[LAK on r2SCAN geometries] non-crystalline In-Ga oxide of metal composition In:Ga = 1:5, O atom (bonded to 3 Ga; 3.23 Å from the defect) at an O vacancy (charge +2; the missing O was bonded to 1 In and 2 Ga; nearest metals Ga at 2.1 Å, In at 2.3 Å, Ga at 3.1 Å, Ga at 3.5 Å and In at 3.6 Å) (remark: such values missed their lab check; a learned potential made the glass): ¹⁷O quadrupolar coupling constant C_Q = 4.80 MHz
[HSE06 on r2SCAN geometries] a-InGaZnO (In:Ga:Zn = 3:2:1), O atom (bonded to 2 In and 1 Ga; to 2 In and 2 Ga without the defect; 1.77 Å from the defect) at an O vacancy (charge +2; the missing O was bonded to 1 In and 2 Ga; nearest metals In at 1.9 Å, Ga at 2.2 Å, Ga at 2.7 Å, Ga at 3.4 Å and Ga at 3.5 Å) (remark: such values missed their lab check; a learned potential made the glass; includes a lasting rearrangement of the glass): ¹⁷O quadrupolar coupling constant C_Q = 4.40 MHz
[r²SCAN] amorphous Ga-Zn oxide (Ga:Zn = 1:5), O atom (bonded to 4 Zn; 2.94 Å from the defect) at an O vacancy holding one H (charge +1; as H on metal; the missing O was bonded to 5 Zn; nearest metals Zn at 1.9 Å, Zn at 2.3 Å, Zn at 2.3 Å, Zn at 2.4 Å and Zn at 2.7 Å) (remark: such values missed their lab check; a learned potential made the glass): ¹⁷O quadrupolar coupling constant C_Q = -0.60 MHz, quadrupolar asymmetry = 0.17
[HSE06 on r2SCAN geometries] non-crystalline Ga-Zn oxide of metal composition Ga:Zn = 2:1, O atom (bonded to 3 Ga and 1 Zn; 3.75 Å from the defect) at interstitial H (charge -1; as a hydroxyl; nearest metals Ga at 2.5 Å, Zn at 2.5 Å, Zn at 2.5 Å, Zn at 2.6 Å and Ga at 2.7 Å) (remark: such values missed their lab check; a learned potential made the glass; metals trap two of the electrons; includes a lasting rearrangement of the glass): ¹⁷O quadrupolar coupling constant C_Q = -2.52 MHz
[r2SCAN with semicore states] a-InGaZnO (In:Ga:Zn = 1:4:1), O atom (bonded to 2 Ga and 1 Zn at 1.84 to 2.04 Å), defect-free quenched configuration #6 (remark: such values missed their lab check; a learned potential made the glass): ¹⁷O quadrupolar coupling constant C_Q = 4.18 MHz
[r2SCAN with semicore states] non-crystalline In-Zn oxide of metal composition In:Zn = 5:1, O atom (bonded to 1 In and 3 Zn at 1.94 to 2.10 Å), defect-free quenched configuration #6 (remark: such values missed their lab check; a learned potential made the glass): ¹⁷O quadrupolar coupling constant C_Q = 1.45 MHz
[LAK on r2SCAN geometries] non-crystalline Ga-Zn oxide of metal composition Ga:Zn = 5:1, O atom (bonded to 3 Ga; 3.25 Å from the defect) at an O vacancy (charge 0; the missing O was bonded to 3 Ga; nearest metals Ga at 1.5 Å, Ga at 1.6 Å, Ga at 2.3 Å, Ga at 3.4 Å and Ga at 3.4 Å) (remark: such values missed their lab check; a learned potential made the glass): ¹⁷O quadrupolar coupling constant C_Q = 4.79 MHz
[HSE06 on r2SCAN geometries] amorphous Ga-Zn oxide (Ga:Zn = 1:1), O atom (bonded to 2 Ga and 2 Zn; 3.73 Å from the defect) at interstitial H (charge -1; as H on metal; nearest metals Zn at 1.7 Å, Ga at 1.8 Å, Zn at 2.6 Å, Ga at 2.7 Å and Zn at 2.7 Å) (remark: such values missed their lab check; a learned potential made the glass; usually not the lowest form at this charge): ¹⁷O quadrupolar coupling constant C_Q = 2.44 MHz
[LAK on r2SCAN geometries] a-InGaZnO (In:Ga:Zn = 1:3:2), O atom (bonded to 1 Ga and 2 Zn; 3.44 Å from the defect) at an O vacancy with one H 3.6 Å away (charge -1; as H on metal; the missing O was bonded to 1 Ga and 3 Zn; the metals nearest to the vacant site are Zn at 1.2 Å, Ga at 1.6 Å, Zn at 2.4 Å, Ga at 3.0 Å and Ga at 3.5 Å) (remark: such values missed their lab check; a learned potential made the glass; metals trap two of the electrons, and in HSE06 such forms are almost never as stable as charge +1): ¹⁷O quadrupolar coupling constant C_Q = 4.81 MHz
[HSE06 on r2SCAN geometries] non-crystalline In-Zn oxide of metal composition In:Zn = 1:3, O atom (neighbours Zn at 2.05 Å (which has 4 O), In at 2.07 Å (5 O), In at 2.15 Å (5 O), In at 2.39 Å (5 O); 3.62 Å from the defect) at an O vacancy holding one H (charge -1; as H on metal; the missing O was bonded to 2 In and 2 Zn; nearest metals Zn at 1.9 Å, In at 1.9 Å, Zn at 2.1 Å, In at 2.4 Å and Zn at 2.7 Å) (remark: such values missed their lab check; a learned potential made the glass; it may ionize in a larger cell; metals trap two of the electrons, and in HSE06 such forms are almost never as stable as charge +1): ¹⁷O quadrupolar coupling constant C_Q = 3.47 MHz, quadrupolar asymmetry = 0.44
[LAK on r2SCAN geometries] amorphous Ga-Zn oxide (Ga:Zn = 1:2), O atom (bonded to 4 Zn; 3.67 Å from the defect) at an O vacancy holding one H (charge -1; as H on metal; the missing O was bonded to 1 Ga and 2 Zn; nearest metals Zn at 1.4 Å, Ga at 1.6 Å, Zn at 2.3 Å, Zn at 3.2 Å and Zn at 3.3 Å) (remark: such values missed their lab check; a learned potential made the glass; metals trap two of the electrons, and in HSE06 such forms are almost never as stable as charge +1): ¹⁷O quadrupolar coupling constant C_Q = 3.85 MHz
[HSE06 on r2SCAN geometries] non-crystalline In-Ga oxide of metal composition In:Ga = 2:1, O atom (bonded to 2 In and 1 Ga; 1.84 Å from the defect) at interstitial H (charge +1; as a hydroxyl; nearest metals Ga at 2.4 Å, In at 2.6 Å, Ga at 2.7 Å, In at 2.7 Å and Ga at 2.8 Å) (remark: such values missed their lab check; a learned potential made the glass): ¹⁷O quadrupolar coupling constant C_Q = 4.55 MHz
[r2SCAN with semicore states] a-InGaZnO (In:Ga:Zn = 2:1:2), O atom (bonded to 1 In, 1 Ga and 2 Zn at 1.95 to 2.10 Å), defect-free quenched configuration #7 (remark: such values missed their lab check; a learned potential made the glass): ¹⁷O quadrupolar coupling constant C_Q = 2.38 MHz
[LAK on r2SCAN geometries] amorphous In-Ga oxide (In:Ga = 1:1), O atom (bonded to 1 In and 2 Ga; 2.68 Å from the defect) at an O vacancy holding one H (charge -1; as H on metal; the missing O was bonded to 3 In and 1 Ga; nearest metals Ga at 1.9 Å, In at 2.4 Å, In at 2.6 Å, In at 2.7 Å and In at 3.1 Å) (remark: such values missed their lab check; a learned potential made the glass; it may ionize in a larger cell; metals trap two of the electrons, and in HSE06 such forms are almost never as stable as charge +1; includes a lasting rearrangement of the glass): ¹⁷O quadrupolar coupling constant C_Q = 5.60 MHz
[r²SCAN] amorphous InGaZnO4 (a-InGaZnO4), O atom (bonded to 2 In and 1 Ga; 3.75 Å from the defect) at an O vacancy holding one H (charge -1; as H on metal; the missing O was bonded to 3 In; nearest metals In at 1.7 Å, In at 1.8 Å, In at 2.2 Å, Zn at 3.1 Å and In at 3.2 Å) (remark: such values missed their lab check; a learned potential made the glass; it may ionize in a larger cell; metals trap two of the electrons, and in HSE06 such forms are almost never as stable as charge +1): ¹⁷O quadrupolar coupling constant C_Q = 5.87 MHz, quadrupolar asymmetry = 0.66
[r2SCAN with semicore states] non-crystalline In-Ga oxide of metal composition In:Ga = 1:2, O atom (bonded to 2 In and 2 Ga at 1.91 to 2.17 Å), defect-free quenched configuration #4 (remark: such values missed their lab check; a learned potential made the glass): ¹⁷O quadrupolar coupling constant C_Q = -1.67 MHz
[LAK on r2SCAN geometries] non-crystalline In-Zn oxide of metal composition In:Zn = 2:1, O atom (bonded to 3 In and 1 Zn; 2.63 Å from the defect) at an O vacancy with one H 3.7 Å away (charge -1; as H on metal; the missing O was bonded to 1 In and 2 Zn; the metals nearest to the vacant site are Zn at 1.7 Å, In at 1.8 Å, Zn at 1.8 Å, Zn at 3.0 Å and In at 3.4 Å) (remark: such values missed their lab check; a learned potential made the glass; it may ionize in a larger cell; metals trap two of the electrons, and in HSE06 such forms are almost never as stable as charge +1): ¹⁷O quadrupolar coupling constant C_Q = -2.41 MHz
[LAK on r2SCAN geometries] a-InGaZnO (In:Ga:Zn = 2:1:3), O atom (of a hydroxyl; neighbours Zn at 2.10 Å (which has 4 O), In at 2.24 Å (6 O), In at 2.30 Å (6 O); H at 0.984 Å; 0.98 Å from the defect) at interstitial H (charge +1; as a hydroxyl; nearest metals Zn at 2.4 Å, Zn at 2.4 Å, In at 2.5 Å, In at 2.6 Å and In at 2.7 Å) (remark: such values missed their lab check; a learned potential made the glass): ¹⁷O quadrupolar coupling constant C_Q = -5.86 MHz, quadrupolar asymmetry = 0.49
[r²SCAN] amorphous In-Ga-Zn oxide (In:Ga:Zn = 5:1:6), O atom (bonded to 1 In and 3 Zn; 3.38 Å from the defect) at an O vacancy (charge +2; the missing O was bonded to 1 In and 2 Zn; nearest metals In at 2.2 Å, Zn at 2.7 Å, Zn at 2.8 Å, Zn at 2.8 Å and Zn at 3.0 Å) (remark: such values missed their lab check; a learned potential made the glass; includes a lasting rearrangement of the glass): ¹⁷O quadrupolar coupling constant C_Q = 2.02 MHz, quadrupolar asymmetry = 0.74
[r²SCAN] amorphous In-Zn oxide (In:Zn = 1:5), O atom (bonded to 4 Zn; 2.95 Å from the defect) at an O vacancy holding one H (charge +1; as H on metal; the missing O was bonded to 2 In and 2 Zn; nearest metals Zn at 1.9 Å, In at 2.2 Å, In at 2.4 Å, Zn at 2.7 Å and Zn at 3.6 Å) (remark: such values missed their lab check; a learned potential made the glass): ¹⁷O quadrupolar coupling constant C_Q = -1.83 MHz, quadrupolar asymmetry = 0.20
[r2SCAN with semicore states] amorphous In-Ga-Zn oxide (In:Ga:Zn = 3:1:1), O atom (bonded to 2 In, 1 Ga and 1 Zn at 1.85 to 2.25 Å), defect-free, quenched sample 8 (remark: such values missed their lab check; a learned potential made the glass): ¹⁷O quadrupolar coupling constant C_Q = 2.65 MHz
[LAK on r2SCAN geometries] a-InGaZnO (In:Ga:Zn = 4:1:1), O atom (bonded to 1 In and 3 Ga at 1.91 to 2.16 Å), defect-free quenched configuration #7 (remark: such values missed their lab check; a learned potential made the glass): ¹⁷O quadrupolar coupling constant C_Q = -2.99 MHz
[r2SCAN with semicore states] a-InGaZnO (In:Ga:Zn = 2:3:1), O atom (bonded to 2 In and 2 Ga at 1.87 to 2.41 Å), defect-free quenched configuration #5 (remark: such values missed their lab check; a learned potential made the glass; the sign means little, as η is near 1): ¹⁷O quadrupolar coupling constant C_Q = 2.70 MHz
[r2SCAN with semicore states] a-InGaZnO (In:Ga:Zn = 5:1:3), O atom (bonded to 1 In, 1 Ga and 1 Zn at 1.84 to 2.33 Å), defect-free quenched configuration #5 (remark: such values missed their lab check; a learned potential made the glass): ¹⁷O quadrupolar coupling constant C_Q = 3.90 MHz
[LAK on r2SCAN geometries] amorphous In-Ga-Zn oxide (In:Ga:Zn = 1:2:1), O atom (bonded to 3 In and 1 Ga; 3.16 Å from the defect) at an O vacancy (charge 0; the missing O was bonded to 1 In and 2 Ga; nearest metals Ga at 1.5 Å, Ga at 1.8 Å, In at 2.9 Å, In at 2.9 Å and Zn at 3.2 Å) (remark: such values missed their lab check; a learned potential made the glass): ¹⁷O quadrupolar coupling constant C_Q = 3.02 MHz
[HSE06 on r2SCAN geometries] amorphous Ga2O3 (a-Ga2O3), O atom (bonded to 3 Ga; 3.79 Å from the defect) at an O vacancy holding one H (charge +1; as H on metal; the missing O was bonded to 3 Ga; nearest metals Ga at 1.6 Å, Ga at 2.8 Å, Ga at 3.0 Å, Ga at 3.1 Å and Ga at 3.3 Å) (remark: such values missed their lab check; a learned potential made the glass): ¹⁷O quadrupolar coupling constant C_Q = 3.97 MHz
[LAK on r2SCAN geometries] non-crystalline In-Ga oxide of metal composition In:Ga = 3:1, O atom (bonded to 3 In; 3.38 Å from the defect) at an O vacancy holding two H (charge +2; as one H on metal and a hydroxyl; the missing O was bonded to 2 In and 2 Ga; nearest metals Ga at 1.8 Å, In at 2.4 Å, Ga at 2.4 Å, In at 2.4 Å and Ga at 3.4 Å) (remark: such values missed their lab check; a learned potential made the glass): ¹⁷O quadrupolar coupling constant C_Q = 4.35 MHz